Computed values

Task: estimate the PBEsol ΔSCF on r²SCAN+rVV10 geometries result for a surface Mo atom (bonded to 10 Mo, and to Cl of the adsorbate; level with the adsorbate-free surface's top heavy atom; one of 3 alike) beside reacted SiMe3Cl (split into C3H9Si (on Mo) and Cl (on Mo)) on bare Mo(110) (coverage 0.89 per nm²) (remark: its lab check passed, but had no case like this; other products may be lower).
Answer: Mo 3d5/2 core-level binding energy relative to EF (calibrated against one experimental peak) 227.73 eV and Mo 3d5/2 binding energy shift relative to the substrate peak -0.17 eV